Simulation summary

Calculations on the reaction Hf-O + H2 → Hf-H + H-O of one molecule with one Hf-O bond in Hf2Si2O5N2 in the amorphous state (at one 2.11 Å bond picked for a low product, with the attacked Hf bonded to 4 O and 2 N, and the leaving O to 3 Hf at angles of 91° and 122° to the bond) with r2SCAN+rVV10 (remark: this method missed its lab check on reaction energies; a learned potential made the glass; other bonds change too; the search is unsure in glasses with a metal) yield a free energy of reaction (each gas at 1 bar, 25 °C) of 0.26 eV, a free energy of reaction (each gas at 1 bar, 400 °C) of 0.77 eV and a free energy of reaction (each gas at 1 bar, 900 °C) of 1.46 eV. With transition-state theory on RPBE//r2SCAN+rVV10, we obtain for the ligand transfer O* + SOF2 → O-SOF* + F*, which hands F to a top Zn atom (originally bonded to 3 O) on wurtzite-type ZnO(10-10), clean surface (1.34 nm² surface cell) (remark: not checked against measurements) a log10 of the rate of crossing the barrier in s⁻¹ (from the gas at 1 Torr, per free site, 150 °C) of -5.3, a log10 of the rate of crossing the barrier in s⁻¹ (from the gas at 1 Torr, per free site, 250 °C) of -4.3, a log10 of the rate of crossing the barrier in s⁻¹ (from the gas at 1 Torr, per free site, 350 °C) of -3.5 and a log10 of the rate constant of crossing the barrier in s⁻¹ (from the adsorbed state, 150 °C) of 5.6. With r2SCAN on HSE06 geometries, we obtain for a nearest-neighbor V_{Ge}–Si_{Ge} pair in rutile GeO2 (charge -2, spin 1, about C1 symmetry, nucleus: O with 3 Ge at 1.88 to 1.93 Å, 2.48 Å from the atom with the most spin) a quadrupole coupling eQVzz/h of ¹⁷O of 6.67 MHz and a net spin on the atom (in its Voronoi cell) of 0.083 electrons. With r2SCAN+rVV10, we obtain for a loss peak (mostly the scissor of OH2 bonded to La) in the infrared difference spectrum (after less before, reacting groups only, field normal to the surface, 20 cm-1 line width) of the step La-O-H* + HfCl4 → La-O-HfCl3* + HCl (earlier: LaCp3 binds at O-H and loses Cp as CpH, then H2O replaces the grafted group's Cp with OH, releasing CpH (twice)) on α-cristobalite SiO2(101) surface with 4.9 single silanol groups per nm² (cell area 1.6 nm²) (remark: not checked against measurements; other bonds also changed, which the equation doesn't show; the product may have lower forms) an infrared intensity lost (per cell, as that of one line of the same height) of 36 km/mol. With r2SCAN, we obtain for an O atom (bonded to 3 In and 1 Zn; 3.52 Å from the defect) at an O vacancy with one H 2.3 Å away (charge -1; as H on metal; the missing O was bonded to 3 In and 1 Ga; the metals nearest to the vacant site are Ga at 1.8 Å, In at 2.1 Å, In at 2.3 Å, In at 2.7 Å and Zn at 3.0 Å) in amorphous 3:1:2 indium-gallium-zinc oxide (remark: not checked against measurements; a learned potential made the glass; the structure isn't a minimum in HSE06; it may ionize in a larger cell; metals trap two of the electrons, and in HSE06 such forms are almost never as stable as charge +1; without the cell's charged background, about 0.2 eV higher per unit of positive charge; with the core hole its sign may differ) an initial-state O 1s binding-energy shift (relative to its element's mean in the defect-free film) of 0.21 eV and an initial-state O 1s binding-energy shift (relative to the same atom without the defect) of -0.01 eV. Calculations on Cu on Mo's site in 2H-MoTe2 [P63/mmc] (in the growth that favours it most, with chemical potentials relative to the elements of -0.14 eV for Cu and -0.92 eV for Mo) with r2SCAN+rVV10 with HSE06 band edges (remark: not checked against measurements) yield a formation energy with Fermi level at valence band top (charge +1) of 2.21 eV, a formation energy with Fermi level at valence band top (charge 0) of 2.58 eV, a formation energy with Fermi level at valence band top (charge -1) of 3.32 eV, a formation energy with Fermi level at valence band top (charge -2) of 4.17 eV and a formation energy with Fermi level in mid gap of 2.58 eV. Calculations on a nearest-neighbor Ge_{Si}–B_{Si} pair in 4H-SiC (4H polytype, charge 0, spin 1/2, on the hexagonal site of Si and the hexagonal site of Si, about C1 symmetry, nucleus: C with 4 Si at 1.88 to 1.89 Å, 2.96 Å from the atom with the most spin) with r2SCAN on HSE06 geometries (remark: in a test radical the isotropic part was over 25% off the all-electron value) yield an isotropic ¹³C hyperfine coupling a of 15.5 MHz and an axial ¹³C hyperfine coupling b (A∥ = a + 2b) of 5.03 MHz. With rev-vdW-DF2//r2SCAN+rVV10, we obtain for the reaction 1/2 O2(g) → O(surface) on initially bare CoSi2(111), ending in a Si-Co-Si trilayer, after adsorbing 12.8 O per nm² (1.10 nm² cell) (remark: not checked against measurements; a rebuilt layer, which a real surface needn't reach) a mean reaction energy (from zero up to this coverage) of -3.94 eV and a mean reaction energy (from 8.2 per nm² up to this coverage) of -4.44 eV. With r2SCAN+rVV10, we obtain for the etch step *AsH + HF(g) → F (on 1 In) + *AsH-H (HF splitting its H-F bond; once the site has reacted with 1 HF) on bare InAs(110) slab (1.57 nm² surface cell) (remark: the product is barely a minimum) a change in the cell's outward dipole (with the products adsorbed, from the surface before the step) of -0.03 e Å. Calculations on interstitial Mn in alpha-GeSe [Pnma] with HSE06 (remark: this charge state isn't settled) yield a distance from the Mn atom to its nearest neighbour, Se (charge +2) of 2.50 Å, a distance from the Mn atom to its nearest neighbour, Se (charge 0) of 2.47 Å and a distance from the Mn atom to its nearest neighbour, Se (charge -1) of 2.47 Å. Calculations on a C atom (in C3H7AlO; bonded to H, O and 2 C) of the adsorbed product of the step O-H* + O-AlMe(OiPr)* → (O)2Al(OiPr)* + CH4 (earlier: AlMe2(OiPr) monomer binds at O-H and loses Me as CH4) on hydroxylated (-111) face of monoclinic-phase HfO2 bearing 2.3 terminal and 2.3 bridging OH groups per square nanometer (areal coverage of 0.76 per square nanometer) with PBEsol ΔSCF on r2SCAN+rVV10 geometries (remark: not checked against measurements; the product may have lower forms) yield a core-level C 1s binding-energy shift (relative to C bonded to H, O and 2 C in gaseous AlMe2(OiPr)) of -0.47 eV. Calculations on the recoil ejection of O from the surface of W(110)(2×1)-O at half-monolayer coverage, threefold-hollow sites (kick 25° from the outward normal at a random open azimuth to the outermost O, which has 3 O-W bonds to the surface, 1.13 nm² cell at 0 K) with RPBE on r2SCAN geometries (remark: the same calculation in r2SCAN missed its lab check on differences between elements' cohesive energies) yield a frozen-atom removal energy (to take neutral O far away with every atom frozen) of 6.83 eV. Calculations on a foreign Sb atom on the (100) crystal face of Cu [Fm-3m] (Sb embedded in the topmost layer at the base of the step, replacing one Cu, Sb–Sb spacing 7.6 Å along the step, steps running along [011] between 11.4 Å terraces on non-reconstructed vicinal (9 -1 1)) with PBEsol (remark: converged only to about 0.04 eV) yield a change in the work function from the clean surface's of 0.00 eV. With HSE06, we obtain for Zn replacing Si near the interface of an amorphous SiO2 layer on amorphous InGaZnO4 (d = 1.1 Å from interface 1 into a-SiO2, local coordination 4 × O) (remark: one site in one model; includes a wider rearrangement of the stack; involves a charge at which the stack's own anions bond to each other; not converged with the cell's size; this method missed its lab check; includes rebonding) a vertical level above valence band of amorphous InGaZnO4 (charge +1 to 0) of 2.57 eV, a relaxation energy after the vertical transition (charge +1 to 0) of 1.93 eV, a vertical level above valence band of amorphous InGaZnO4 (charge 0 to +1) of -0.10 eV, a relaxation energy after the vertical transition (charge 0 to +1) of 0.73 eV and a mass-weighted displacement ΔQ between the charge states (+1/0) of 37.6 amu^½ Å. With RPBE, we obtain for an O vacancy near the interface of SiO2 on relaxed Si0.25Ge0.75(001) (0.1 Å into the Si0.25Ge0.75 from interface 1, total charge 0, reaction: Si-Si + HF → Si-F + H-Si) (remark: one path at one site in one model; an end point may not be fully relaxed; the path dips below its start; not checked against measurements) a forward barrier of 1.66 eV. With r2SCAN + SOC, we obtain for ReCoB [Pnma] (remark: not checked against measurements; the lattice has imaginary phonons at 295 K in one or more functionals) a Fermi surface area summed over both spins of 19.3 Å⁻², a mean Fermi velocity of 2.06 ×10⁵ m/s and a density of states at the Fermi level of 0.631 states/(eV atom). With PBEsol on HSE06 geometries, we obtain for Ga on Al's site next to a vacancy of N in wurtzite AlN [P63mc] (charge 0, spin 1/2, about C1 symmetry, nucleus: Al with 3 N at 1.89 to 1.91 Å, 2.96 Å from the atom with the most spin) (remark: rough, as it's sensitive to the k-mesh; the isotropic part lacks core polarization) an isotropic ²⁷Al hyperfine coupling a of -7.62 MHz and an axial ²⁷Al hyperfine coupling b (A∥ = a + 2b) of 3.30 MHz. Calculations on a vacancy of Si in ZrSiO4 [I41/amd] (charge 0, spin 1, about C1 symmetry) with DD-PBE0 on HSE06 geometries (remark: such values missed their lab check; a lower, rearranged state exists; the state is in doubt; not corrected for spin contamination) yield a zero-field splitting D (spin-spin part only) of 56008 MHz and a size of the zero-field splitting E (spin-spin part only) of 281 MHz. With RPBE//rev-vdW-DF2, we obtain for the Al(CH3)3 adsorbate on the RhAl(110) slab with mixed Al–Rh termination and a pre-existing adlayer of 3.0 CH2CHCH2 units per nm² (surface cell area 1.01 nm²) (remark: the same calculation in rev-vdW-DF2 missed its lab check on clean surfaces) an adsorption energy (negative if bound) of 0.47 eV and a change in adsorption energy from the clean surface (positive if weaker) of 0.89 eV. With HSE06, we obtain for a Re_{Ga} center in β-Ga2O3 (charge +3, spin 1/2, on the Ga site with 6 O at a mean 2.00 Å, about Cs symmetry, nucleus: O with 1 Re at 1.88 Å and 2 Ga at 1.92 to 2.13 Å, 1.88 Å from the atom with the most spin, mean of 2 alike) a principal ¹⁷O hyperfine value (smallest in size) of 8.77 MHz, a principal ¹⁷O hyperfine value (middle in size) of 14.7 MHz, a principal ¹⁷O hyperfine value (largest in size) of -25.5 MHz and a core-polarization part of the isotropic ¹⁷O hyperfine coupling of 5.66 MHz. Calculations on a S_{Si} center in zinc blende SiGe (an ordered alloy, charge +1, spin 1/2, about Td symmetry, nucleus: Si with 4 Ge at 2.40 to 2.41 Å, 5.97 Å from the atom with the most spin, mean of 12 alike) with HSE06 (remark: the isotropic part lacks core polarization) yield a principal ²⁹Si hyperfine value (smallest in size) of -12.4 MHz, a principal ²⁹Si hyperfine value (middle in size) of -12.6 MHz and a principal ²⁹Si hyperfine value (largest in size) of -14.3 MHz. Calculations on W segregated to the coincidence interface between Rh(111) and TiN(001) (1.00 nm² of interface per solute atom, surface cell ratio 16:11, relative rotation 4.3°, residual TiN strain 2.4% / -0.8%) with r2SCAN (remark: not checked against measurements; an idealized interface, with no sites tried inside the TiN; the host has moments that may be an artifact) yield a free-surface segregation energy from a substitutional site in bulk Rh (negative if bound) (solute on the Rh fracture surface) of -0.34 eV. With harmonic transition-state theory on r2SCAN+rVV10//rev-vdW-DF2, we obtain for H loss from SiH2I2* to form SiHI2* and H* on the Si-terminated (111) facet of C54-type TiSi2 already bearing 10.3 Cl adatoms per nm² (surface cell area 1.36 nm²) (remark: the same calculation in rev-vdW-DF2 missed its lab check on clean surfaces' barriers; the surface itself rearranges; the layer rearranges into a lower form than its reference; the layer has a lower arrangement that the search missed; counts from the reactant's rearranged layer; may include a further rebuilding of the surface; the barrier may be too low, as DFT didn't follow the whole path) a log10 of the forward rate constant in s⁻¹ (200 °C) of -3.7, a log10 of the forward rate constant in s⁻¹ (300 °C) of -0.7 and a log10 of the forward rate constant in s⁻¹ (400 °C) of 1.3. Calculations on the gas-phase dissociative ionization e⁻ + MgCp(OtBu) → Mg(OtBu)⁺ (rearranged) + Cp + 2 e⁻ with PBE0-D3(BJ)//ωB97X-D3(BJ) (remark: not checked against measurements) yield a thermochemical threshold energy at 0 K of 10.52 eV.